Relaxed structures from a DFT study of Ga on As's site next to a vacancy of As in GaAs (F-43m)

They can include metastable forms, forms that only their symmetry keeps from distorting, and reference structures, such as a clean host or a free molecule. Many lattices were held, and may come from another functional. Learned potentials proposed many of the starting structures, and made any amorphous part.

A supercell with the defect (106 As and 109 Ga atoms, charge +1), relaxed in r2SCAN:
215
Lattice="0 0 -17.0037 17.0042 0 0 0 -17.0043 0" pbc="T T T"
Ga 8.47 -14.135 -16.985
Ga 5.655 -11.336 -17.001
Ga 11.326 -11.321 -16.995
Ga 8.494 -8.505 -17.002
Ga 5.674 -5.666 -16.996
Ga 11.306 -5.698 -16.96
Ga 16.998 -5.674 -17.002
Ga 2.827 -2.84 -16.998
Ga 16.968 -0.058 -16.995
Ga 5.631 0 -16.968
Ga 11.058 -16.748 -16.787
As 15.408 -1.492 -15.766
As 1.385 -15.611 -15.601
As 7.076 -15.583 -15.581
As 12.771 -15.572 -15.58
As 4.238 -12.761 -15.589
As 15.586 -12.754 -15.587
As 9.912 -12.74 -15.58
As 1.418 -9.92 -15.587
As 7.074 -9.919 -15.587
As 12.754 -9.919 -15.585
As 4.249 -7.082 -15.587
As 9.904 -7.12 -15.562
As 15.587 -7.094 -15.587
As 1.404 -4.253 -15.593
As 7.089 -4.257 -15.576
As 12.752 -4.274 -15.597
As 9.9 -1.456 -15.565
As 4.228 -1.423 -15.566
Ga 16.902 -2.834 -14.272
Ga 8.484 -16.989 -14.15
Ga 5.657 -14.166 -14.164
Ga 16.998 -14.183 -14.175
Ga 2.83 -11.34 -14.169
Ga 8.49 -11.323 -14.158
Ga 14.17 -11.331 -14.171
Ga 0.001 -8.504 -14.169
Ga 5.661 -8.501 -14.166
Ga 11.337 -8.516 -14.155
Ga 2.827 -5.664 -14.17
Ga 8.499 -5.683 -14.162
Ga 14.172 -5.674 -14.176
Ga 11.369 -2.866 -14.163
Ga 5.665 -2.838 -14.171
Ga 14.178 -0.058 -14.206
Ga 2.805 -0.008 -14.167
Ga 11.318 -14.144 -14.149
As 4.238 -15.59 -12.758
As 15.573 -15.611 -12.784
As 1.412 -12.76 -12.758
As 7.079 -12.749 -12.75
As 4.248 -9.921 -12.752
As 15.587 -9.92 -12.752
As 1.417 -7.085 -12.753
As 12.753 -7.089 -12.755
As 4.249 -4.252 -12.752
As 9.918 -4.256 -12.756
As 15.581 -4.253 -12.766
As 1.354 -1.438 -12.816
As 12.753 -1.421 -12.754
As 9.918 -15.584 -12.747
As 12.756 -12.744 -12.746
As 9.917 -9.92 -12.737
As 7.081 -7.089 -12.742
As 7.08 -1.421 -12.75
Ga 14.17 -14.186 -11.352
Ga 2.793 -2.837 -11.377
Ga 0.002 -0.008 -11.364
Ga 5.661 -16.998 -11.341
Ga 2.833 -14.168 -11.337
Ga 8.498 -14.159 -11.332
Ga 0.001 -11.34 -11.34
Ga 5.666 -11.331 -11.329
Ga 11.331 -11.332 -11.316
Ga 2.833 -8.502 -11.336
Ga 8.498 -8.501 -11.321
Ga 14.17 -8.5 -11.336
Ga -0.001 -5.664 -11.343
Ga 5.664 -5.671 -11.332
Ga 11.342 -5.671 -11.342
Ga 8.507 -2.837 -11.342
Ga 14.175 -2.84 -11.343
Ga 11.344 0.001 -11.34
As 1.411 -15.59 -9.932
As 7.081 -15.583 -9.923
As 12.757 -15.589 -9.923
As 4.252 -12.753 -9.918
As 9.921 -12.758 -9.907
As 15.585 -12.761 -9.932
As 1.418 -9.921 -9.922
As 7.088 -9.921 -9.907
As 12.752 -9.904 -9.907
As 4.254 -7.087 -9.916
As 9.927 -7.078 -9.91
As 15.587 -7.082 -9.921
As 1.417 -4.252 -9.92
As 12.76 -4.26 -9.927
As 7.089 -4.246 -9.917
As 4.22 -1.413 -9.95
As 9.922 -1.417 -9.93
As 15.608 -1.423 -9.942
Ga 2.828 -16.998 -8.509
Ga 8.533 -16.976 -8.524
Ga 0.006 -14.165 -8.513
Ga 5.672 -14.163 -8.498
Ga 11.335 -14.19 -8.494
Ga 2.841 -11.331 -8.504
Ga 8.506 -11.34 -8.489
Ga 14.173 -11.336 -8.515
Ga 0.004 -8.501 -8.509
Ga 5.674 -8.498 -8.496
Ga 11.345 -8.477 -8.47
Ga 2.838 -5.671 -8.506
Ga 8.508 -5.662 -8.496
Ga 14.177 -5.666 -8.496
Ga -0.001 -2.838 -8.505
Ga 5.634 -2.838 -8.536
Ga 11.372 -2.809 -8.533
Ga 14.206 0 -8.539
As 4.247 -15.583 -7.089
As 9.953 -15.629 -7.062
As 15.593 -15.583 -7.094
As 7.1 -12.768 -7.07
As 1.42 -12.749 -7.091
As 12.747 -12.744 -7.097
As 4.263 -9.921 -7.082
As 9.922 -9.912 -7.077
As 15.587 -9.919 -7.096
As 1.427 -7.089 -7.089
As 7.095 -7.074 -7.074
As 15.598 -4.257 -7.08
As 4.253 -4.246 -7.081
As 9.982 -4.231 -7.065
As 1.42 -1.421 -7.09
As 7.048 -1.357 -7.122
As 12.823 -1.432 -7.138
As 12.752 -7.038 -7.044
Ga 8.284 -2.999 -5.886
Ga 0.02 -16.989 -5.686
Ga 2.838 -14.158 -5.672
Ga 8.511 -14.216 -5.659
Ga 14.189 -14.135 -5.7
Ga 0.012 -11.323 -5.68
Ga 5.681 -11.34 -5.663
Ga 11.336 -11.335 -5.663
Ga 2.849 -8.501 -5.672
Ga 8.514 -8.492 -5.656
Ga 14.172 -8.505 -5.676
Ga 0.008 -5.683 -5.671
Ga 5.674 -5.662 -5.662
Ga 14.148 -2.878 -5.665
Ga 2.828 -2.837 -5.663
Ga 11.317 -0.184 -5.694
Ga 5.645 -16.976 -5.637
Ga 11.377 -5.612 -5.55
As 1.423 -15.584 -4.252
As 12.696 -15.561 -4.323
As 9.914 -12.759 -4.256
As 15.594 -12.74 -4.258
As 1.432 -9.92 -4.253
As 12.753 -9.916 -4.253
As 15.611 -7.12 -4.267
As 1.414 -4.256 -4.252
As 15.609 -1.456 -4.27
As 7.107 -15.628 -4.217
As 4.263 -12.758 -4.249
As 7.093 -9.912 -4.247
As 4.26 -7.078 -4.243
As 9.939 -7.08 -4.231
As 7.105 -4.231 -4.188
As 4.24 -1.417 -4.248
As 12.773 -4.169 -4.113
Ga 10.508 -1.223 -3.662
Ga 14.388 -16.747 -3.113
Ga 0.021 -14.144 -2.852
Ga 14.214 -5.698 -2.865
Ga 8.476 -0.184 -2.854
Ga 5.676 -14.19 -2.835
Ga 11.342 -14.143 -2.828
Ga 2.854 -11.331 -2.839
Ga 8.507 -11.335 -2.834
Ga 14.179 -11.321 -2.844
Ga 0.014 -8.516 -2.834
Ga 5.701 -8.477 -2.825
Ga 11.358 -8.5 -2.812
Ga 2.828 -5.671 -2.828
Ga 8.62 -5.612 -2.793
Ga 0.006 -2.866 -2.801
Ga 5.637 -2.809 -2.798
Ga 2.83 0.001 -2.826
Ga 11.959 -2.617 -2.211
As 9.847 -15.561 -1.475
As 4.247 -15.589 -1.413
As 15.595 -15.572 -1.399
As 1.424 -12.744 -1.414
As 7.073 -12.744 -1.423
As 12.746 -12.728 -1.424
As 4.263 -9.904 -1.418
As 9.917 -9.916 -1.417
As 15.589 -9.918 -1.416
As 1.414 -7.089 -1.417
As 12.76 -7.072 -1.41
As 7.126 -7.037 -1.418
As 4.242 -4.26 -1.41
As 15.576 -4.274 -1.418
As 10.057 -4.169 -1.397
As 1.415 -1.421 -1.417
As 7.032 -1.432 -1.347
Ga 13.84 -2.872 -0.33
Ga 2.818 -14.186 0
Ga 14.153 -14.13 -0.017
Ga -0.002 -11.331 0
Ga 2.834 -8.5 0
Ga 14.165 -8.498 -0.005
Ga 8.505 -2.878 -0.022

A supercell with the defect (218 As and 221 Ga atoms, charge +1), relaxed in r2SCAN:
439
Lattice="8.5021 17.0043 -14.1698 -17.0042 -14.1703 -8.5019 -5.6681 22.6724 5.6679" pbc="T T T"
As -7.087 4.252 -21.254
Ga -8.506 5.669 -19.838
Ga -5.67 8.503 -19.835
Ga -8.505 11.335 -19.838
As -9.922 4.251 -18.423
As -7.087 7.084 -18.422
As -9.934 9.916 -18.435
As -4.252 9.919 -18.42
As -7.087 12.754 -18.422
As -9.908 15.599 -18.425
Ga -11.335 0.001 -17.004
Ga -8.506 2.834 -17.004
Ga -11.338 5.67 -17.009
Ga -5.67 5.669 -17.004
Ga -8.508 8.503 -17.012
Ga -2.835 8.505 -17.002
Ga -11.338 11.336 -17.009
Ga -5.669 11.338 -17.004
Ga -0.002 11.339 -17.001
Ga -8.503 14.171 -17.005
Ga -2.833 14.172 -17.002
Ga -11.335 17.003 -17.004
Ga -5.672 17.002 -17.003
Ga -8.494 19.836 -16.999
Ga -11.343 22.672 -17
As -12.751 -1.414 -15.584
As -9.918 1.416 -15.586
As -7.086 4.249 -15.591
As -12.751 4.251 -15.587
As -9.921 7.084 -15.593
As -4.247 7.083 -15.592
As -12.754 9.92 -15.588
As -7.089 9.918 -15.592
As -1.417 9.919 -15.585
As -9.922 12.754 -15.593
As -4.251 12.753 -15.588
As 1.417 12.753 -15.586
As -12.755 15.585 -15.589
As -7.089 15.587 -15.588
As -1.415 15.586 -15.585
As 4.252 15.587 -15.589
As -9.918 18.42 -15.589
As -4.264 18.391 -15.564
As -7.081 21.247 -15.576
As -12.757 21.253 -15.586
As -9.938 24.086 -15.567
Ga -11.336 -2.829 -14.163
Ga -8.501 0.001 -14.167
Ga -11.332 2.833 -14.174
Ga -5.67 2.835 -14.171
Ga -14.168 5.67 -14.177
Ga -8.501 5.667 -14.177
Ga -2.835 5.668 -14.17
Ga -11.331 8.505 -14.178
Ga -5.662 8.502 -14.183
Ga -0.001 8.504 -14.167
Ga -14.167 11.342 -14.171
Ga -8.504 11.338 -14.176
Ga -2.834 11.339 -14.17
Ga 2.833 11.336 -14.169
Ga -11.338 14.168 -14.171
Ga -5.666 14.172 -14.172
Ga 0.002 14.172 -14.169
Ga 5.667 14.171 -14.171
Ga -14.172 17.002 -14.17
Ga -8.503 17.004 -14.17
Ga -2.83 16.993 -14.158
Ga 2.834 17.002 -14.171
Ga -11.336 19.838 -14.171
Ga -5.67 19.826 -14.16
Ga 0.005 19.834 -14.175
Ga -2.798 22.639 -14.162
Ga -14.173 22.673 -14.17
Ga -8.504 22.669 -14.169
Ga -11.348 25.508 -14.16
Ga -8.505 28.348 -14.161
Ga -5.684 25.518 -14.149
As -12.754 -4.251 -12.752
As -9.911 4.24 -12.759
As -4.251 4.249 -12.754
As -12.75 7.085 -12.763
As -7.069 7.079 -12.773
As -1.418 7.084 -12.753
As -15.588 9.925 -12.756
As -9.916 9.919 -12.757
As -4.252 9.918 -12.757
As 1.417 9.918 -12.75
As -7.086 12.754 -12.759
As -1.415 12.754 -12.753
As 4.251 12.753 -12.753
As -9.923 15.588 -12.756
As 1.418 15.587 -12.751
As 7.084 15.588 -12.755
As -12.755 18.421 -12.756
As -1.415 18.42 -12.752
As 4.249 18.421 -12.756
As -15.588 21.254 -12.754
As -9.92 21.253 -12.751
As -4.252 21.252 -12.752
As 1.412 21.256 -12.764
As 7.081 21.256 -12.755
As -1.416 24.085 -12.752
As 4.203 24.077 -12.801
As -9.921 26.924 -12.752
As 1.407 26.902 -12.78
As -9.921 -1.405 -12.74
As -12.745 1.421 -12.746
As -7.084 1.417 -12.75
As -12.75 12.749 -12.746
As -15.584 15.584 -12.745
As -4.251 15.581 -12.746
As -7.09 18.416 -12.745
As -12.76 24.088 -12.749
As -7.089 24.084 -12.747
As -4.249 26.925 -12.745
As -7.085 29.761 -12.749
Ga -11.302 5.692 -11.366
Ga -14.139 8.531 -11.356
Ga -8.473 8.505 -11.37
Ga 5.644 22.675 -11.361
Ga -14.17 -8.505 -11.337
Ga -11.335 -5.668 -11.335
Ga -14.169 -2.833 -11.334
Ga -8.502 -2.833 -11.335
Ga -11.329 0.019 -11.311
Ga -5.666 0 -11.336
Ga -14.164 2.835 -11.332
Ga -8.497 2.832 -11.326
Ga -5.671 5.664 -11.339
Ga -2.832 8.506 -11.34
Ga -17 11.342 -11.332
Ga -11.34 11.318 -11.329
Ga -5.662 11.343 -11.343
Ga 0 11.338 -11.336
Ga -14.167 14.164 -11.328
Ga -8.5 14.174 -11.345
Ga -2.829 14.171 -11.336
Ga 2.835 14.172 -11.335
Ga -17.004 17.004 -11.332
Ga -11.338 17.005 -11.337
Ga -5.667 17.003 -11.334
Ga 0.003 17.006 -11.335
Ga 5.667 17.005 -11.338
Ga -14.17 19.839 -11.336
Ga -8.504 19.838 -11.334
Ga -2.831 19.836 -11.336
Ga 2.834 19.842 -11.343
Ga -11.338 22.673 -11.336
Ga -5.664 22.67 -11.333
Ga 0.004 22.667 -11.336
Ga -8.505 25.512 -11.334
Ga -2.828 25.504 -11.332
Ga 2.833 25.502 -11.349
Ga -5.671 28.347 -11.329
Ga 0.002 28.326 -11.346
Ga -2.84 31.177 -11.333
As -9.853 7.07 -9.968
As -15.587 -9.917 -9.918
As -12.756 -7.084 -9.923
As -15.587 -4.25 -9.919
As -9.921 -4.25 -9.919
As -12.751 -1.412 -9.916
As -7.085 -1.418 -9.923
As -15.582 1.425 -9.91
As -4.243 1.413 -9.922
As -9.925 1.455 -9.879
As -7.075 4.243 -9.912
As -12.69 4.266 -9.901
As -1.419 4.251 -9.921
As -15.614 7.142 -9.947
As -4.247 7.079 -9.926
As 1.417 7.084 -9.918
As -12.721 9.879 -9.893
As -7.08 9.921 -9.926
As -1.418 9.918 -9.919
As -15.574 12.736 -9.905
As -9.927 12.761 -9.93
As -4.248 12.755 -9.922
As 1.418 12.753 -9.919
As -12.752 15.587 -9.916
As -7.088 15.587 -9.921
As -1.414 15.588 -9.919
As 4.252 15.588 -9.918
As -15.587 18.424 -9.915
As -9.922 18.421 -9.92
As -4.25 18.421 -9.919
As 1.419 18.425 -9.92
As -12.754 21.255 -9.918
As -7.086 21.255 -9.919
As -1.417 21.254 -9.918
As 4.248 21.256 -9.925
As -9.919 24.09 -9.92
As -4.249 24.09 -9.92
As 1.418 24.09 -9.921
As -7.084 26.924 -9.918
As -1.415 26.923 -9.917
As 4.25 26.923 -9.929
As -4.25 29.757 -9.914
As 1.414 29.75 -9.928
As -1.418 32.59 -9.921
As 4.248 32.586 -9.919
As 1.416 35.424 -9.919
Ga -14.38 5.501 -8.712
Ga -17.006 -8.501 -8.501
Ga -14.171 -5.669 -8.501
Ga -17.003 -2.834 -8.499
Ga -11.336 -2.833 -8.498
Ga -14.162 0.006 -8.494
Ga -8.502 -0.003 -8.506
Ga -17.002 2.836 -8.495
Ga -5.659 2.823 -8.502
Ga -8.526 5.623 -8.496
Ga -2.834 5.665 -8.499
Ga -11.362 8.317 -8.529
Ga -17.026 8.531 -8.47
Ga -5.648 8.513 -8.521
Ga 0 8.502 -8.502
Ga -14.164 11.293 -8.495
Ga -2.831 11.341 -8.507
Ga 2.834 11.337 -8.499
Ga -8.485 11.368 -8.531
Ga -16.999 14.162 -8.5
Ga -11.337 14.172 -8.499
Ga -5.661 14.178 -8.511
Ga 0.003 14.172 -8.504
Ga -14.17 17.005 -8.5
Ga -8.503 17.007 -8.505
Ga -2.831 17.004 -8.504
Ga 2.836 17.007 -8.504
Ga -11.337 19.839 -8.501
Ga -5.668 19.838 -8.504
Ga 0.001 19.839 -8.503
Ga -8.502 22.673 -8.502
Ga -2.833 22.672 -8.502
Ga 2.835 22.673 -8.504
Ga -5.666 25.508 -8.502
Ga 0.004 25.506 -8.501
Ga -2.831 28.342 -8.498
Ga 2.834 28.339 -8.506
Ga -0.001 31.171 -8.505
Ga 2.833 34.007 -8.503
Ga -11.297 2.882 -8.391
As -9.979 9.936 -7.154
As -12.754 -9.92 -7.082
As -15.589 -7.086 -7.084
As -9.923 -7.084 -7.088
As -18.425 -4.253 -7.088
As -12.754 -4.252 -7.085
As -15.582 -1.412 -7.082
As -9.918 -1.417 -7.086
As -18.415 1.42 -7.076
As -12.739 1.421 -7.068
As -7.064 1.387 -7.099
As -4.251 4.247 -7.084
As -7.064 7.044 -7.101
As -18.432 7.085 -7.082
As -1.419 7.084 -7.087
As -15.563 9.88 -7.053
As -4.245 9.918 -7.086
As 1.417 9.917 -7.084
As -18.418 12.747 -7.084
As -12.759 12.747 -7.093
As -7.08 12.763 -7.086
As -1.414 12.753 -7.087
As -15.587 15.586 -7.085
As -9.92 15.591 -7.086
As -4.25 15.589 -7.086
As 1.42 15.589 -7.085
As -12.754 18.421 -7.084
As -7.087 18.421 -7.087
As -1.414 18.42 -7.084
As -9.919 21.255 -7.086
As -4.253 21.255 -7.087
As 1.417 21.255 -7.086
As -7.083 24.09 -7.088
As -1.417 24.091 -7.086
As -4.249 26.924 -7.084
As 1.418 26.925 -7.084
As -1.414 29.757 -7.082
As 1.415 32.588 -7.088
As -15.57 4.266 -7.021
As -9.908 4.331 -6.949
Ga -12.167 7.273 -6.498
Ga -8.283 8.756 -5.94
Ga -11.338 -5.667 -5.666
Ga -19.833 -2.83 -5.669
Ga -14.166 -2.833 -5.665
Ga -8.502 -2.833 -5.668
Ga -16.979 0.018 -5.661
Ga -11.319 -0.001 -5.652
Ga -5.658 -0.011 -5.665
Ga -19.845 2.833 -5.664
Ga -8.463 2.807 -5.695
Ga -2.833 2.832 -5.663
Ga -0.002 5.668 -5.668
Ga -14.197 8.318 -5.694
Ga -19.845 8.507 -5.661
Ga -2.831 8.498 -5.665
Ga 2.836 8.5 -5.667
Ga -16.999 11.318 -5.673
Ga 0 11.336 -5.667
Ga -11.331 11.363 -5.665
Ga -5.648 11.357 -5.683
Ga -14.169 14.171 -5.671
Ga -8.495 14.186 -5.676
Ga -2.83 14.172 -5.674
Ga 2.834 14.173 -5.665
Ga -11.337 17.008 -5.666
Ga -5.668 17.005 -5.671
Ga 0.001 17.001 -5.668
Ga -8.503 19.838 -5.669
Ga -2.838 19.834 -5.674
Ga -5.668 22.673 -5.668
Ga 0.003 22.676 -5.672
Ga -8.5 25.506 -5.671
Ga -2.832 25.508 -5.667
Ga -5.668 28.341 -5.667
Ga 0.003 28.342 -5.664
Ga -2.834 31.175 -5.665
Ga -0.001 34.008 -5.669
Ga -14.059 2.885 -5.626
Ga -5.66 5.635 -5.632
Ga -17.035 5.692 -5.634
Ga -10.718 5.889 -5.051
As -9.92 -4.251 -4.251
As -7.085 -1.419 -4.252
As -15.549 1.456 -4.257
As 1.416 7.083 -4.253
As -12.818 9.938 -4.311
As -1.417 9.918 -4.25
As -15.599 12.76 -4.261
As -9.924 12.778 -4.259
As 1.419 12.755 -4.25
As -12.758 15.59 -4.254
As -4.251 18.42 -4.251
As -7.083 21.253 -4.253
As -1.425 21.262 -4.259
As -4.252 24.091 -4.253
As -12.752 -1.416 -4.249
As -9.916 1.428 -4.247
As -4.252 1.416 -4.25
As -18.429 4.24 -4.243
As -7.098 4.227 -4.248
As -12.616 4.332 -4.237
As -1.416 4.251 -4.249
As -21.258 7.086 -4.25
As -15.636 7.071 -4.184
As -4.25 7.081 -4.249
As -18.424 9.921 -4.246
As -7.075 9.932 -4.224
As -4.245 12.757 -4.243
As -7.082 15.59 -4.248
As -1.416 15.586 -4.249
As -9.92 18.422 -4.25
As 1.424 18.424 -4.247
As -1.415 26.924 -4.249
As -1.416 32.591 -4.248
Ga -8.827 5.638 -3.16
Ga -14.167 5.622 -2.857
Ga -8.518 11.375 -2.85
Ga -0.022 19.829 -2.856
Ga -5.669 -2.833 -2.834
Ga -8.508 0.001 -2.841
Ga -2.834 0.002 -2.834
Ga -11.364 2.806 -2.794
Ga -5.672 2.83 -2.827
Ga 0 2.836 -2.831
Ga -2.833 5.664 -2.829
Ga -5.699 8.442 -2.817
Ga -17.038 8.506 -2.803
Ga 0 8.499 -2.832
Ga -19.841 11.338 -2.832
Ga -2.841 11.322 -2.831
Ga -14.199 11.368 -2.819
Ga -17.013 14.174 -2.832
Ga -11.345 14.186 -2.829
Ga -5.668 14.174 -2.832
Ga 0 14.169 -2.833
Ga -14.173 17.008 -2.833
Ga -8.503 17.008 -2.833
Ga -2.836 17.002 -2.835
Ga -11.338 19.84 -2.832
Ga -5.67 19.837 -2.834
Ga -8.497 22.671 -2.833
Ga -2.839 22.676 -2.832
Ga -5.669 25.508 -2.835
Ga -2.833 28.341 -2.832
Ga -11.609 8.755 -2.616
As -7.253 7.002 -1.585
As -7.086 1.408 -1.418
As -1.419 1.42 -1.417
As -9.917 4.227 -1.431
As -4.261 4.253 -1.421
As -12.77 7.043 -1.398
As -1.419 7.085 -1.415
As -15.592 9.923 -1.411
As -9.895 9.932 -1.409
As -4.275 9.898 -1.428
As -1.419 12.749 -1.417
As -12.758 12.765 -1.415
As -7.084 12.752 -1.416
As -9.92 15.59 -1.416
As -4.249 15.587 -1.413
As -12.754 18.42 -1.417
As -7.084 18.419 -1.415
As -1.416 18.424 -1.411
As -9.912 21.251 -1.419
As -4.254 21.256 -1.417
As -7.084 24.091 -1.416
As -1.42 24.095 -1.421
As -4.253 26.925 -1.419
As -1.413 29.753 -1.414
Ga -5.752 5.672 -0.084
Ga -0.002 0.003 0.001
Ga -2.84 2.838 0.001
Ga -8.486 8.443 -0.031
Ga -2.845 8.498 -0.001
Ga -5.668 11.325 -0.003
Ga -11.354 11.358 0.017
Ga -14.179 14.181 0.007
Ga -8.503 14.174 -0.001
Ga -2.83 14.169 0
Ga -11.338 17.007 0.002
Ga -5.67 17.005 0.001
Ga -8.501 19.837 0.001
Ga -2.843 19.839 0.002
Ga -5.669 22.675 0.003
Ga -2.837 25.511 0
As -9.915 12.756 1.419
As -4.251 12.751 1.413
As -12.755 15.59 1.417
As -7.085 15.585 1.417
As -9.92 18.421 1.417
As -4.254 18.419 1.419
As -7.085 21.256 1.417
As -4.251 24.092 1.418
Ga -5.67 14.167 2.833
Ga -8.503 17.005 2.833
Ga -5.671 19.84 2.835
